DFT results

Calculations on MgZrN2 (I41/amd) (-3% biaxial strain in the (001) plane) with PBEsol on HSE06 bands with spin–orbit coupling yield an electron mobility at 300 K (mean over directions) of 386.3 cm²/(V s), an electron mobility at 300 K (in the strained plane, on average) of 529.3 cm²/(V s), an electron mobility at 300 K (normal to the strained plane) of 100.1 cm²/(V s), a hole mobility at 300 K (mean over directions) of 133.0 cm²/(V s), a hole mobility at 300 K (in the strained plane, on average) of 177.1 cm²/(V s) and a hole mobility at 300 K (normal to the strained plane) of 44.74 cm²/(V s).